Relaxed structures from a DFT study of these cases:
- N on O's site with added F near the interface of amorphous SiO2 on amorphous InGaZnO4
- N on O's site near the interface of amorphous SiO2 on amorphous InGaZnO4

They can include metastable forms and reference structures, such as a clean host or a free molecule. Learned potentials proposed many of the starting structures, and made any amorphous part.

A periodic cell (FGa20In20NO149Si35Zn20, charge -1, net moment 1 μB), relaxed in r2SCAN:
246
Lattice="11 0 0 0 11 0 0 0 26.3236" pbc="T T T"
O 6.889 4.57 0.008
Si 9.327 10.096 0.088
O 4.775 10.332 0.071
O 7.635 9.997 0.156
O 9.772 0.576 0.383
O 6.732 1.921 0.407
O 1.571 7.512 0.539
Zn 8.857 2.165 0.644
O 4.65 3.79 0.582
Zn 0.488 5.812 0.602
Ga 6.304 0.184 0.749
O 2.179 2.542 0.738
O 2.123 10.471 0.812
In 5.447 5.828 0.972
O 9.59 6.056 1.026
O 6.732 7.469 1.166
O 10.014 9.072 1.171
Ga 0.933 8.77 1.938
Zn 3.029 3.922 1.999
In 8.712 7.592 1.997
In 1.934 1.047 2.213
O 9.069 3.265 2.193
O 1.099 4.788 2.217
O 6.107 10.819 2.508
O 4.345 5.441 2.705
Zn 4.651 9.435 2.751
Ga 10.706 3.675 2.884
O 2.67 8.501 2.875
O 10.913 7.55 3.128
O 0.764 10.339 3.117
O 6.041 2.908 3.173
O 0.494 2.088 3.34
O 3.534 10.962 3.326
O 3.21 2.566 3.436
Zn 7.899 2.544 3.527
Zn 3.669 7.033 3.739
Ga 5.605 4.566 3.833
O 8.184 8.569 3.763
Zn 0.799 5.982 3.934
In 5.058 1.263 4.01
O 7.073 5.689 3.981
Zn 7.424 10.325 3.957
O 8.606 0.859 4.222
O 5.155 8.227 4.218
Ga 2.244 9.91 4.198
O 10.328 4.637 4.475
In 10.694 0.648 4.656
Zn 6.829 7.448 4.928
In 9.961 8.249 4.899
O 2.428 6.226 4.951
Ga 2.623 2.298 5.18
O 6.087 10.9 5.264
O 1.857 0.633 5.404
O 4.821 4.67 5.483
In 8.382 4.987 5.505
O 7.327 3.154 5.57
O 2.787 9.061 5.722
O 10.96 9.829 5.709
O 4.324 1.974 5.968
O 8.621 7.019 6.024
Zn 4.987 9.336 5.958
O 1.869 3.674 6.127
Zn 10.931 3.757 6.242
O 0.205 7.042 6.164
O 10.203 1.943 6.257
Ga 3.182 5.038 6.317
In 8.004 1.28 6.379
Ga 1.922 7.595 6.489
O 8.431 10.278 6.734
Ga 5.613 3.491 6.773
O 6.222 7.99 6.915
O 9.532 4.753 7.31
In 2.114 10.568 7.26
O 2.983 6.456 7.466
Ga 10.001 6.677 7.58
Zn 10.206 9.891 7.553
O 4.281 10.204 7.618
O 6.244 1.798 7.663
O 6.701 4.834 7.658
Ga 7.599 8.939 7.682
Ga 4.605 1.012 7.757
O 3.994 3.997 7.832
O 1.612 8.693 8.176
Zn 10.568 1.778 8.254
Zn 5.785 6.503 8.348
O 0.434 0.086 8.405
O 2.86 1.354 8.356
O 8.634 2.023 8.425
O 9.29 8.305 8.351
Ga 2.566 3.159 8.62
Ga 8.015 3.841 8.605
O 0.72 3.335 8.803
O 0.288 6.24 8.882
O 7.041 9.93 9.22
In 2.254 7.058 9.397
O 4.572 7.564 9.49
Ga 7.002 1.145 9.558
F 7.341 7.27 9.635
Ga 10.776 4.683 9.705
In 4.856 9.577 9.702
O 5.108 0.701 9.809
O 6.86 3.042 9.924
O 8.921 4.852 9.886
Zn 0.98 9.694 9.963
O 3.302 3.109 10.403
Zn 5.173 3.698 10.585
In 8.519 9.108 10.589
O 10.245 10.253 10.608
O 5.987 5.504 10.748
O 3.147 5.814 10.742
O 2.918 10.052 10.671
In 3.13 1.08 10.881
O 7.955 0.782 11.126
Ga 7.857 5.883 11.066
O 1.324 8.091 11.148
O 9.938 2.623 11.352
O 0.52 4.972 11.354
Ga 4.664 6.642 11.353
Ga 10.397 0.84 11.558
Zn 2.377 4.314 11.611
O 9.062 7.226 11.594
O 1.212 1.31 11.82
In 7.911 2.825 11.848
O 4.712 8.409 12.045
O 5.686 2.557 12.238
In 0.161 6.852 12.367
O 7.442 9.272 12.435
N 7.551 4.798 12.64
Zn 10.838 3.764 12.723
In 2.665 8.907 12.704
Zn 7.864 0.156 13.041
O 3.602 1.116 12.975
O 4.434 5.665 13.157
O 9.88 10.974 13.203
Si 5.119 1.544 13.428
Zn 8.466 7.9 13.447
Ga 5.744 9.184 13.442
O 5.929 0.111 13.476
O 2.233 4.228 13.514
O 2.099 6.93 13.497
O 10.192 5.441 13.646
O 10.358 8.364 13.664
O 1.311 10.196 13.812
In 1.709 1.46 13.904
O 8.2 1.992 13.899
In 5.92 4.285 13.987
Si 2.974 5.62 13.958
Si 10.73 9.879 14.069
O 10.838 2.512 14.172
O 6.742 7.922 14.494
O 4.055 9.241 14.465
O 5.197 2.494 14.711
Si 9.384 2.443 14.913
Si 9.709 5.373 15.183
O 8.999 3.944 15.438
O 3.305 5.67 15.547
O 8.647 6.588 15.458
O 6.229 5.453 15.59
O 10.237 10.048 15.612
Si 7.021 6.811 15.677
O 2.189 1.884 15.803
Si 4.042 9.667 16.046
O 10.995 5.532 16.144
O 9.567 1.517 16.224
O 5.324 10.629 16.239
O 2.71 10.429 16.546
O 7.826 10.659 16.629
Si 9.408 10.969 16.646
O 4.379 3.741 17.031
Si 3.559 5.117 17.04
O 4.253 8.418 17.037
Si 2.465 0.966 17.067
O 6.699 7.437 17.136
Si 6.432 0.176 17.263
O 6.285 1.786 17.39
Si 0.544 5.421 17.643
O 2.077 4.907 17.7
Si 4.927 2.522 17.912
Si 5.26 7.487 17.888
O 3.754 1.411 17.964
O 4.442 6.101 17.994
O 1.231 1.018 18.112
O 9.97 10.703 18.135
O 0.483 6.923 18.271
O 10.576 4.453 18.517
O 6.27 10.572 18.763
Si 10.944 0.673 18.989
O 10.063 1.988 19.339
O 5.291 3.073 19.402
O 5.651 8.083 19.357
O 2.513 8.045 19.604
Si 1.056 7.331 19.71
Si 10.338 3.501 19.797
Si 5.743 9.611 19.931
O 4.213 9.924 20.383
O 0.402 10.971 20.364
O 3.109 4.06 20.474
O 0.064 8.361 20.471
O 1.228 5.995 20.594
O 0.656 3.461 20.728
Si 4.688 3.836 20.671
O 9.104 4.05 20.717
O 5.312 5.322 20.876
Si 3.246 8.737 20.882
Si 1.738 4.568 21.128
Si 0.556 9.677 21.296
O 6.617 9.79 21.275
O 4.004 7.576 21.732
O 2.087 9.428 21.772
O 4.947 2.981 22.019
Si 5.018 6.368 22.073
Si 8.805 3.935 22.302
O 6.462 6.967 22.436
O 7.526 2.992 22.561
O 10.72 9.883 22.639
O 1.9 4.742 22.722
O 8.88 8.03 22.843
Si 6.666 10.347 22.813
O 6.004 0.82 22.94
Si 6.078 2.421 23.023
O 10.145 3.417 23.04
O 8.513 5.394 23.003
O 8.247 10.584 23.129
Si 7.841 6.865 23.229
O 4.385 5.526 23.333
Si 9.382 9.479 23.402
Si 2.927 5.066 23.914
O 6.016 9.329 23.863
O 5.756 2.918 24.533
Si 10.572 3.455 24.608
O 0.744 2.367 24.843
O 2.976 3.702 24.795
O 2.407 6.361 24.754
O 7.585 6.916 24.838
O 9.704 9.425 24.977
O 3.006 0.942 25.129
O 2.865 9.099 25.095
O 10.92 4.952 25.184
Si 2.256 2.382 25.448
O 9.145 3.198 25.371
In 8.722 5.293 25.69
Si 2.783 7.596 25.743
In 6.216 8.463 25.681
Si 3.177 10.497 25.91
Si 5.95 3.238 26.109
O 4.334 7.306 26.239

A periodic cell (Ga20In20NO149Si35Zn20, net moment 1 μB), relaxed in r2SCAN:
245
Lattice="11 0 0 0 11 0 0 0 26.3236" pbc="T T T"
O 6.88 4.566 0.004
Si 9.316 10.098 0.093
O 4.75 10.318 0.068
O 7.623 9.992 0.169
O 9.765 0.574 0.402
O 6.719 1.914 0.404
O 1.555 7.505 0.517
Zn 8.843 2.167 0.604
O 4.638 3.783 0.567
Zn 0.469 5.807 0.562
Ga 6.281 0.179 0.732
O 2.165 2.537 0.72
O 2.101 10.455 0.823
In 5.409 5.824 0.937
O 9.568 6.058 0.979
O 6.661 7.486 1.145
O 10.005 9.071 1.173
In 8.652 7.586 1.91
Ga 0.926 8.755 1.902
Zn 3.012 3.905 1.981
O 9.048 3.289 2.147
In 1.925 1.044 2.199
O 1.086 4.776 2.179
O 6.069 10.81 2.497
O 4.309 5.441 2.686
Zn 4.637 9.409 2.705
Ga 10.693 3.665 2.831
O 2.718 8.489 2.831
O 5.994 2.88 3.146
O 10.957 7.525 3.091
O 0.734 10.269 3.166
O 0.446 2.056 3.277
O 3.535 10.958 3.343
O 3.153 2.541 3.428
Zn 7.862 2.576 3.463
O 8.155 8.567 3.665
Ga 5.575 4.547 3.789
Zn 3.678 7.026 3.752
Zn 7.465 10.338 3.829
O 7.027 5.681 3.907
Zn 0.822 5.956 3.881
In 5.064 1.24 4.035
O 8.559 0.908 4.18
Ga 2.268 9.875 4.151
O 5.138 8.264 4.266
O 10.343 4.619 4.437
In 10.643 0.656 4.615
In 9.962 8.238 4.795
Zn 6.851 7.453 4.869
O 2.417 6.2 4.95
Ga 2.557 2.219 5.163
O 6.249 10.925 5.285
O 1.722 0.573 5.414
O 4.785 4.604 5.442
In 8.395 4.98 5.396
O 7.314 3.188 5.535
O 2.631 9.069 5.718
O 10.154 9.993 5.774
O 4.23 1.846 5.939
O 8.622 6.988 5.868
Zn 5.088 9.382 5.957
O 1.821 3.626 6.1
O 0.224 7.142 6.125
O 10.146 1.935 6.238
Zn 10.883 3.734 6.214
In 7.964 1.26 6.318
Ga 3.144 4.971 6.266
Ga 1.959 7.558 6.515
Ga 5.63 3.535 6.76
O 6.231 7.987 6.918
O 9.518 4.811 7.27
In 2.088 10.548 7.29
O 3.168 6.456 7.411
Ga 10.008 6.691 7.483
O 6.189 1.891 7.577
O 4.273 10.158 7.563
Ga 4.605 0.969 7.743
O 6.609 4.923 7.659
Zn 9.945 9.98 7.707
O 3.95 3.964 7.787
O 7.956 10.676 7.819
Ga 7.481 8.832 7.977
Zn 5.381 6.518 8.072
Zn 10.526 1.784 8.241
O 1.666 8.658 8.211
O 9.227 8.216 8.256
O 0.362 0.053 8.4
O 2.852 1.298 8.39
O 8.629 2.235 8.358
Ga 2.565 3.107 8.621
Ga 7.981 4.003 8.6
O 0.387 6.22 8.75
O 0.72 3.308 8.821
Ga 7.116 1.23 9.269
In 2.307 6.996 9.411
O 4.461 7.529 9.496
O 5.231 0.611 9.641
Ga 10.797 4.731 9.617
O 6.879 8.885 9.723
In 4.836 9.533 9.773
O 6.859 3.089 9.907
O 8.954 4.978 9.864
Zn 0.98 9.62 9.945
O 3.364 3.09 10.383
Zn 5.205 3.81 10.551
O 3.241 5.71 10.747
O 6.151 5.668 10.718
O 2.923 10.076 10.715
O 10.365 10.262 10.777
O 7.816 0.563 10.865
In 3.179 1.088 10.909
In 8.443 9.481 10.957
O 1.382 8.03 11.131
Ga 7.949 5.794 11.249
O 0.479 4.965 11.327
Ga 4.723 6.656 11.347
O 9.818 2.475 11.359
Zn 2.314 4.26 11.565
Ga 10.599 0.842 11.722
O 8.938 7.295 11.656
In 7.792 2.507 11.812
O 1.302 1.558 11.88
O 4.769 8.43 12.053
O 5.663 2.495 12.206
In 0.176 6.873 12.371
Zn 10.54 3.799 12.586
N 7.648 4.538 12.641
In 2.702 8.894 12.728
O 7.591 9.404 12.884
O 3.596 1.105 13.017
O 4.534 5.633 13.142
O 9.948 0.015 13.32
Si 5.108 1.533 13.443
O 2.161 6.838 13.449
O 5.928 0.127 13.542
O 2.375 4.135 13.499
Ga 5.764 9.157 13.523
O 10.158 5.476 13.632
Zn 8.516 7.822 13.6
Zn 7.921 0.135 13.702
O 10.41 8.36 13.685
O 1.381 10.149 13.754
In 1.874 1.97 13.94
Si 3.075 5.572 13.935
O 8.218 2.004 14.027
In 6.006 4.256 14.014
O 10.842 2.655 14.119
Si 10.837 9.869 14.104
O 6.627 7.707 14.446
O 4.088 9.2 14.498
O 5.163 2.514 14.702
Si 9.462 2.498 14.966
Si 9.739 5.408 15.196
O 9.05 3.981 15.507
O 3.383 5.622 15.523
O 8.652 6.615 15.456
O 6.335 5.303 15.69
Si 6.999 6.73 15.7
O 10.338 10.02 15.658
O 2.134 1.988 15.919
O 0.04 5.61 16.117
Si 4.061 9.677 16.066
O 9.74 1.53 16.224
O 5.385 10.591 16.238
O 2.743 10.492 16.494
O 7.894 10.752 16.482
Si 9.501 10.986 16.643
Si 3.585 5.099 17.041
Si 2.471 0.987 17.106
O 4.391 3.719 17.064
O 6.672 7.439 17.11
O 4.231 8.451 17.092
Si 6.5 0.173 17.234
O 6.308 1.774 17.389
Si 0.571 5.477 17.629
O 2.089 4.922 17.669
Si 4.956 2.506 17.94
Si 5.252 7.497 17.902
O 3.784 1.392 17.99
O 4.45 6.103 17.985
O 1.26 0.943 18.176
O 9.943 10.727 18.166
O 0.542 6.977 18.255
O 10.572 4.523 18.483
O 6.42 10.519 18.716
Si 10.927 0.696 19.023
O 10.07 2.046 19.28
O 5.338 3.065 19.42
O 5.693 8.073 19.36
O 2.572 8.099 19.585
Si 1.125 7.373 19.697
Si 10.333 3.556 19.757
Si 5.828 9.61 19.907
O 4.299 9.966 20.334
O 0.303 0.024 20.435
O 3.115 4.016 20.431
O 0.133 8.392 20.471
O 1.312 6.023 20.555
O 0.65 3.505 20.683
Si 4.694 3.84 20.667
O 9.102 4.093 20.688
O 5.272 5.346 20.86
Si 3.303 8.808 20.855
Si 1.763 4.576 21.087
Si 0.587 9.711 21.313
O 6.691 9.795 21.253
O 4.029 7.64 21.729
O 2.149 9.541 21.717
O 4.945 3.004 22.027
Si 5.011 6.399 22.06
Si 8.811 3.958 22.274
O 6.47 6.967 22.413
O 7.527 3.024 22.532
O 1.916 4.733 22.683
O 10.793 9.828 22.693
O 8.885 8.038 22.84
Si 6.723 10.367 22.787
O 6.047 0.834 22.898
Si 6.092 2.434 23.005
O 10.15 3.42 23.001
O 8.527 5.407 23.007
O 8.304 10.603 23.105
Si 7.841 6.878 23.218
O 4.374 5.562 23.324
Si 9.413 9.476 23.406
O 6.059 9.358 23.838
Si 2.92 5.07 23.889
O 5.767 2.91 24.522
Si 10.565 3.443 24.572
O 2.368 6.358 24.724
O 0.736 2.359 24.817
O 2.968 3.705 24.776
O 7.569 6.92 24.827
O 9.69 9.421 24.989
O 2.988 0.934 25.13
O 2.832 9.102 25.082
O 10.905 4.937 25.16
O 9.13 3.18 25.324
Si 2.245 2.383 25.427
In 8.706 5.274 25.64
In 6.191 8.464 25.644
Si 2.757 7.589 25.709
Si 3.151 10.49 25.905
Si 5.943 3.234 26.097
O 4.31 7.297 26.19

A periodic cell (Ga20In20NO149Si35Zn20, charge -1), relaxed in r2SCAN:
245
Lattice="11 0 0 0 11 0 0 0 26.3236" pbc="T T T"
O 4.785 10.307 0.011
Si 9.331 10.071 0.104
O 7.639 9.977 0.158
O 9.784 0.547 0.409
O 6.738 1.896 0.391
O 1.548 7.491 0.519
Zn 8.853 2.135 0.618
O 4.658 3.764 0.57
Zn 0.473 5.782 0.591
Ga 6.294 0.164 0.722
O 2.179 2.52 0.717
O 2.147 10.465 0.801
In 5.419 5.806 0.953
O 9.569 6.026 0.993
O 6.68 7.46 1.141
O 10.002 9.033 1.181
In 8.66 7.551 1.94
Ga 0.905 8.7 1.937
Zn 2.993 3.888 1.99
In 1.911 1.016 2.192
O 9.022 3.237 2.17
O 1.064 4.74 2.196
O 6.054 10.775 2.472
O 4.285 5.409 2.673
Zn 4.616 9.38 2.712
Ga 10.668 3.626 2.848
O 2.686 8.457 2.836
O 5.981 2.84 3.126
O 10.924 7.474 3.106
O 0.732 10.251 3.127
O 0.425 2.017 3.277
O 3.519 10.921 3.329
O 3.136 2.51 3.413
Zn 7.848 2.519 3.5
O 8.153 8.546 3.679
Ga 5.547 4.501 3.78
Zn 3.648 6.993 3.75
Zn 7.41 10.291 3.844
O 6.997 5.639 3.88
Zn 0.778 5.903 3.935
In 5.034 1.212 4.014
O 8.551 0.827 4.206
O 5.119 8.218 4.239
Ga 2.24 9.86 4.159
O 10.301 4.569 4.446
In 10.637 0.609 4.626
In 9.94 8.17 4.836
O 2.397 6.174 4.946
Zn 6.813 7.41 4.867
Ga 2.539 2.21 5.155
O 6.165 10.876 5.254
O 1.74 0.548 5.383
O 4.743 4.572 5.42
In 8.345 4.948 5.399
O 7.289 3.129 5.51
O 2.629 9.023 5.708
O 10.468 9.874 5.774
O 4.227 1.864 5.914
O 8.559 6.961 5.857
Zn 5.03 9.331 5.958
O 1.779 3.616 6.059
O 0.199 7.013 6.137
Zn 10.846 3.669 6.245
In 7.944 1.225 6.336
O 10.135 1.862 6.266
Ga 3.11 4.947 6.27
Ga 1.921 7.529 6.524
Ga 5.563 3.482 6.744
O 6.168 7.922 6.9
O 9.47 4.758 7.239
In 2.011 10.505 7.27
O 3.141 6.428 7.414
Ga 10.022 6.596 7.546
O 6.138 1.815 7.559
O 6.569 4.886 7.587
O 4.223 10.127 7.563
O 8.055 10.503 7.559
Ga 4.518 0.942 7.71
Zn 9.967 9.88 7.668
O 3.897 3.923 7.778
Ga 7.479 8.748 7.905
Zn 5.336 6.485 8.101
O 1.603 8.612 8.19
O 2.77 1.286 8.282
Zn 10.444 1.718 8.311
O 8.541 2.194 8.345
O 9.219 8.121 8.258
O 0.321 0.001 8.432
Ga 2.504 3.066 8.634
Ga 7.941 3.999 8.559
O 0.653 3.263 8.816
O 0.389 6.115 8.786
Ga 6.941 1.33 9.3
In 2.269 6.973 9.424
O 4.399 7.537 9.502
O 5.109 0.638 9.637
O 6.851 8.947 9.632
Ga 10.748 4.652 9.698
O 8.91 4.995 9.793
In 4.799 9.538 9.758
O 6.755 3.149 9.851
Zn 0.952 9.659 9.988
O 3.286 3.091 10.379
Zn 5.121 3.883 10.584
O 6.104 5.711 10.645
O 2.904 10.112 10.746
O 7.711 0.567 10.792
O 3.206 5.694 10.782
O 10.33 10.302 10.818
In 8.412 9.49 10.906
In 3.231 1.115 11.029
O 1.368 8.043 11.116
Ga 7.891 5.731 11.249
O 9.777 2.477 11.267
O 0.356 4.94 11.414
Ga 4.7 6.672 11.359
Zn 2.189 4.252 11.573
O 8.854 7.295 11.614
Ga 10.602 0.912 11.734
In 7.731 2.507 11.748
O 1.314 1.591 11.896
O 4.787 8.472 12.04
O 5.579 2.428 12.095
In 0.212 6.893 12.401
Zn 10.002 3.995 12.629
N 7.934 4.451 12.614
In 2.722 8.92 12.725
O 7.593 9.482 12.846
O 3.562 1.175 13.148
O 4.635 5.681 13.135
O 9.973 0.1 13.348
O 2.246 6.874 13.42
Si 5.107 1.606 13.455
O 2.459 4.187 13.494
Zn 8.51 7.846 13.523
Ga 5.786 9.215 13.508
O 5.916 0.184 13.565
O 10.374 8.426 13.624
Zn 7.929 0.188 13.7
O 1.39 10.132 13.748
O 10.262 5.652 13.77
In 1.806 2.14 13.939
Si 3.173 5.611 13.915
O 10.771 2.777 14.043
In 6.289 4.32 13.951
O 8.191 2.029 14.102
Si 10.838 9.908 14.081
O 6.705 7.78 14.439
O 4.126 9.222 14.509
O 5.292 2.653 14.641
Si 9.46 2.561 14.978
Si 9.77 5.491 15.285
O 3.411 5.683 15.518
O 9.08 4.045 15.561
O 8.682 6.679 15.589
O 10.356 10.042 15.648
O 6.347 5.392 15.658
Si 7.034 6.807 15.713
O 2.103 2.082 15.927
Si 4.078 9.734 16.06
O 9.804 1.572 16.218
O 0.076 5.649 16.206
O 5.419 10.62 16.258
O 2.768 10.583 16.449
O 7.933 10.797 16.511
Si 9.544 0.028 16.629
O 4.455 3.777 17.048
Si 3.63 5.146 17.022
Si 2.486 1.065 17.082
O 6.646 7.542 17.098
O 4.194 8.53 17.128
Si 6.534 0.21 17.244
O 6.345 1.812 17.391
O 2.151 4.94 17.691
Si 0.635 5.495 17.688
Si 4.995 2.557 17.922
Si 5.238 7.568 17.899
O 3.809 1.46 17.96
O 4.471 6.158 17.981
O 1.308 0.985 18.194
O 9.997 10.753 18.152
O 0.609 6.994 18.318
O 10.641 4.541 18.547
O 6.437 10.571 18.737
Si 10.973 0.711 19.023
O 10.106 2.052 19.308
O 5.374 3.103 19.412
O 5.69 8.12 19.368
O 2.624 8.127 19.649
Si 10.368 3.558 19.793
Si 1.186 7.384 19.757
Si 5.855 9.648 19.92
O 0.347 0.022 20.429
O 3.131 3.98 20.441
O 4.34 10.011 20.396
O 0.185 8.388 20.537
O 1.38 6.025 20.6
O 0.669 3.504 20.741
Si 4.715 3.849 20.665
O 9.124 4.093 20.709
O 5.251 5.37 20.869
Si 3.349 8.847 20.914
Si 1.8 4.564 21.115
Si 0.627 9.733 21.341
O 6.744 9.803 21.256
O 4.072 7.677 21.79
O 2.186 9.579 21.767
O 4.983 3.009 22.021
Si 5.035 6.413 22.084
Si 8.837 3.955 22.294
O 6.513 6.951 22.405
O 7.553 3.021 22.552
O 1.963 4.717 22.707
O 10.813 9.865 22.709
O 8.921 8.042 22.842
Si 6.75 10.361 22.795
O 6.069 0.827 22.898
Si 6.115 2.428 23.009
O 10.17 3.41 23.02
O 8.562 5.405 23.027
O 8.326 10.605 23.136
Si 7.877 6.881 23.226
O 4.413 5.571 23.353
Si 9.44 9.479 23.42
O 6.086 9.337 23.829
Si 2.959 5.067 23.913
O 5.777 2.899 24.522
Si 10.59 3.434 24.59
O 2.39 6.352 24.736
O 0.767 2.353 24.812
O 3.003 3.701 24.794
O 7.596 6.924 24.83
O 9.723 9.403 24.999
O 3.021 0.934 25.103
O 2.845 9.089 25.076
O 10.926 4.929 25.172
O 9.16 3.163 25.346
Si 2.275 2.374 25.428
In 8.719 5.262 25.644
Si 2.763 7.586 25.726
In 6.199 8.455 25.65
Si 3.179 10.488 25.882
Si 5.959 3.22 26.098
O 4.314 7.294 26.216
O 6.89 4.558 26.314

A periodic cell (Ga20In20NO149Si35Zn20, charge +7), relaxed in HSE06:
245
Lattice="11 0 0 0 11 0 0 0 26.3236" pbc="T T T"
Si 9.385 10.003 0.078
O 6.753 1.793 0.293
Zn 8.794 2.022 0.3
Zn 0.601 5.664 0.282
O 7.747 9.978 0.314
O 4.601 10.199 0.304
O 9.958 0.48 0.476
O 1.678 7.327 0.476
Ga 6.243 0.06 0.57
O 2.037 2.299 0.555
O 4.693 3.591 0.596
O 1.921 10.189 0.661
In 5.481 5.688 0.924
O 9.714 5.911 0.93
O 6.73 7.383 1.083
O 10.145 8.97 1.087
In 0.85 0.808 1.396
In 8.746 7.487 1.702
Ga 1.004 8.622 1.696
O 9.189 3.167 1.847
Zn 3.035 3.503 1.832
O 1.229 4.653 2.01
O 6.079 10.894 2.403
Zn 4.655 9.399 2.478
Ga 10.768 3.648 2.616
O 4.36 5.344 2.655
O 2.799 8.405 2.685
O 0.771 10.287 3.015
O 0.474 2.006 3.059
Zn 8.025 2.445 3.093
O 0.129 7.542 3.103
O 8.365 8.617 3.409
O 6.258 2.799 3.517
Zn 1.116 5.964 3.452
Zn 7.62 10.359 3.452
O 3.411 2.606 3.571
O 7.087 5.511 3.597
Zn 3.751 6.934 3.636
Ga 5.563 4.471 3.754
In 5.067 1.184 3.889
Ga 2.277 9.694 3.93
O 5.246 8.133 4.033
O 3.843 10.559 3.967
O 8.766 0.961 4.113
O 10.425 4.545 4.251
Zn 6.974 7.41 4.348
In 10.804 0.562 4.417
In 10.04 8.154 4.784
In 8.508 5.046 5.026
O 2.453 6.146 4.959
O 6.486 10.892 5.113
Ga 2.651 2.279 5.184
O 4.954 4.579 5.499
O 8.476 7.001 5.533
O 1.615 9.046 5.488
Zn 5.263 9.416 5.511
O 1.486 0.935 5.594
O 9.874 10.067 5.721
O 4.383 1.806 5.968
Zn 0.408 4.728 5.955
In 8.151 0.443 6.147
O 7.394 3.529 6.141
O 0.13 6.776 6.234
O 2.015 3.689 6.398
Ga 3.42 5.109 6.353
Ga 1.829 7.489 6.474
Ga 5.56 3.184 6.638
O 4.006 9.992 6.914
O 9.699 4.761 7.017
O 6.223 8.236 7.013
In 1.98 10.485 7.09
O 9.377 1.677 7.336
Ga 8.694 3.317 7.404
O 3.29 6.645 7.381
Ga 4.591 0.659 7.591
Zn 10.118 9.674 7.655
O 6.214 1.736 7.808
O 4.097 3.886 7.834
Ga 10.094 6.448 7.866
Zn 4.544 8.18 7.886
O 9.278 8.041 8.092
O 1.678 8.54 8.098
O 8.079 10.445 8.053
Ga 7.507 8.628 8.194
O 2.911 1.183 8.297
Ga 2.303 2.939 8.354
O 0.443 10.762 8.42
O 6.675 4.853 8.646
O 0.701 5.88 8.732
Zn 10.534 1.344 8.945
O 0.444 3.078 9.003
O 5.454 10.634 8.977
Ga 7.008 0.582 9.097
O 8.02 3.264 9.232
N 6.957 3.928 9.377
In 2.222 7.131 9.529
Zn 4.398 4.421 9.635
O 9.198 5.697 9.671
Ga 10.817 4.669 9.824
O 4.274 8.022 9.824
O 7.38 8.444 10.053
O 2.908 3.22 10.203
Zn 0.919 9.833 10.164
O 6.196 3.553 10.282
O 10.335 0.009 10.648
O 3.486 5.77 10.642
In 4.606 9.945 10.643
Ga 8.084 6.815 10.69
O 7.611 0.568 10.821
O 1.246 8.142 11.149
O 2.605 10.398 11.148
In 2.828 1.442 11.231
O 4.903 0.939 11.449
Ga 4.785 6.957 11.402
O 0.474 5.102 11.482
O 6.502 6.099 11.54
In 8.638 9.801 11.465
O 9.589 2.723 11.63
Zn 2.322 4.466 11.654
O 9.126 7.737 11.908
Ga 10.626 1.186 12.069
In 7.763 2.117 12.183
O 1.174 2.079 12.255
O 4.717 8.677 12.31
In 0.108 7.034 12.538
Zn 10.562 3.981 12.822
O 5.981 2.889 12.864
Si 5.044 1.501 12.995
O 4.308 6.01 13.113
In 2.598 9.09 13.099
O 9.843 10.944 13.194
O 3.554 1.928 13.323
In 6.045 4.959 13.333
O 7.526 9.68 13.336
O 2.256 4.463 13.615
O 2.036 7.11 13.617
O 9.965 5.628 13.695
Ga 5.723 9.232 13.842
O 5.75 0.367 13.863
Zn 8.548 8.058 13.938
O 1.307 10.451 13.881
O 10.482 8.492 13.965
Si 2.973 5.859 14.093
Si 10.795 10.049 14.233
O 8.247 1.991 14.262
O 10.752 2.736 14.31
In 1.845 2.436 14.366
O 6.545 7.66 14.487
Zn 7.562 0.222 14.645
O 4.045 9.304 14.718
Si 9.413 2.64 15.23
O 6.527 5.147 15.22
Si 9.704 5.554 15.31
O 9.016 4.139 15.644
O 3.461 5.81 15.609
O 8.609 6.748 15.592
Si 6.946 6.62 15.689
O 10.263 10.336 15.72
O 0.07 5.757 16.099
O 2.026 2.085 16.263
Si 4.046 9.707 16.328
O 9.659 1.73 16.516
O 5.462 10.494 16.456
O 7.887 10.878 16.61
O 2.782 10.593 16.704
Si 9.508 0.163 16.869
O 4.412 3.746 16.938
Si 3.557 5.109 17.097
O 6.493 7.101 17.119
O 4.188 8.403 17.228
Si 2.462 1.049 17.389
O 6.264 1.81 17.414
Si 6.482 0.218 17.473
O 2.043 4.863 17.583
Si 0.571 5.529 17.636
Si 4.96 2.629 17.982
Si 5.184 7.412 18.031
O 3.808 1.516 18.165
O 4.343 6.046 18.15
O 0.627 6.992 18.302
O 9.951 10.76 18.329
O 10.526 4.554 18.376
O 1.295 0.891 18.462
O 6.525 10.587 18.933
Si 10.908 0.739 19.241
O 10.037 2.09 19.313
O 5.402 3.312 19.361
O 5.798 8.071 19.369
Si 10.332 3.622 19.688
O 2.635 8.062 19.681
Si 1.153 7.41 19.767
Si 5.88 9.567 20.028
O 3.18 4.232 20.411
O 4.346 9.94 20.355
O 0.706 3.561 20.522
O 0.184 8.499 20.453
O 9.105 4.191 20.587
O 0.201 0.119 20.676
Si 4.746 3.986 20.663
O 1.247 6.088 20.679
O 5.408 5.442 20.947
Si 3.337 8.82 20.932
Si 1.767 4.62 21.062
O 6.67 9.63 21.419
Si 0.63 9.748 21.393
O 4.082 7.686 21.84
O 2.199 9.607 21.752
O 4.942 3.024 21.947
Si 8.808 3.948 22.146
Si 5.03 6.425 22.166
O 7.522 3.033 22.418
O 1.887 4.582 22.674
O 6.076 0.839 22.796
O 10.16 3.344 22.805
O 6.417 6.999 22.754
O 8.885 8.029 22.807
O 10.885 9.732 22.803
Si 6.101 2.435 22.891
O 8.558 5.362 22.949
Si 6.769 10.391 22.857
O 8.364 10.609 23.088
Si 7.933 6.822 23.233
O 4.339 5.485 23.319
Si 9.439 9.45 23.37
Si 2.927 4.892 23.84
O 6.133 9.61 24.13
O 5.784 2.864 24.44
Si 10.583 3.294 24.351
O 0.73 2.178 24.628
O 3.013 3.502 24.704
O 2.372 6.11 24.785
O 7.821 6.843 24.877
O 10.907 4.746 25.036
O 2.943 8.895 25.02
O 9.669 9.397 24.969
O 2.959 0.713 25.06
O 9.136 3.024 25.097
Si 2.234 2.189 25.246
In 6.296 8.203 25.519
In 8.786 5.094 25.602
Si 2.864 7.389 25.644
Si 3.113 10.291 25.845
Si 5.958 3.131 26.003
O 4.425 7.104 26.096
O 6.909 4.447 26.285
